First-principles data

HSE gives a (010) slab of orthorhombic AsAu2RbS4 in #23 (11.8 Å film) a calculated minimum direct band gap of 2.697 eV.

HSEsol gives a two-dimensional (2D) nanosheet of α-arsenic (1 layer) a calculated minimum direct band gap of 2.802 eV. Experiment gives bulk As (black arsenic, Cmce) a band gap of 0.3 eV (direct, bulk).